Simulation summary

Ti2PtNiSi2 [Pmn21], Pd substituting for Pt, 1 in 4 by DFT (r2SCAN) (remark: doubtful: the average over energy may be far from the value at the Fermi level itself, and can even change the other way) -> electronic DOS in a window of about ±0.4 eV centered on the Fermi energy 0.430 states/eV per atom
(11-20) rhombohedral CaHfNP surface [R3m, #160], thickness t = 5.3 Å by DFT (PBE) -> specific surface energy 1.1 J m⁻²